DFT results

| formula | symmetry | method | remark | result | lab value |
|---|---|---|---|---|---|
| Y4Fe3CoB4 | #25 | r²SCAN | - | shear modulus G 50 GPa; modulus of elasticity 130 GPa | - |
| InRhVO6 | P-1 | r²SCAN | - | V/N 10.8 Å3/atom | - |
| CuPt-ordered Ga2SbAs | R3m | r²SCAN+rVV10 | - | volumetric mass density 5.48 g/cc; formation energy with respect to competing phases 40 meV/atom; cohesive energy of the solid 3.26 eV/atom | - |
| MgTe | F-43m | r²SCAN+rVV10 | - | volumetric mass density 3.78 g/cc; formation energy with respect to competing phases -492 meV/atom; cohesive energy of the solid 3.19 eV/atom | MgTe (phase not stated): density 3.86 g/cm³, cohesive energy 571 kJ/mol (heats of formation) |
| Ti5Fe2GeC5 | #123 | GGA-PBEsol | - | ΔH_f -0.71 eV/atom | - |
| TaMoO4 | I41md | HSE | - | V/N 11.8 Å3/atom | - |
| Sc2Re | #164 | r²SCAN | the magnetic order is undecided | magnetic moment per atom 0.00 μ_B/atom | - |
| Cs5CI4 | #2 | diffusion Monte Carlo on cohesion (with LDA's fixed nodes) | - | DMC cohesive energy 3.10 eV/atom | - |
| Ni2SiS4 | Fd-3m | HSE | - | calculated E_g^dir 1.97 eV | - |
| ordered NiGe0.75Si0.25 | #11 | r²SCAN | - | V/N 12.9 Å3/atom | - |
| BaVC | #129 | PET-OMat, harmonic, on a structure that the potential relaxed and DFT didn't | - | lowest Γ-point optical phonon frequency from a machine-learned potential (negative if imaginary) 4 cm⁻¹; MLIP highest zone-center phonon frequency without the non-analytical correction 702 cm⁻¹; lowest phonon frequency at cell-doubling wavevectors from a machine-learning potential (negative if imaginary) 2 cm⁻¹; imaginary soft-mode frequency from an ML potential (most negative value, 0 if none) 0 cm⁻¹; highest phonon frequency from a machine-learned interatomic potential 756 cm⁻¹; average phonon frequency from a machine-learning interatomic potential 304 cm⁻¹ | - |
| Ag2SnTe2S | Cmc21 | r²SCAN+rVV10 | - | ΔH_f -0.16 eV/atom | - |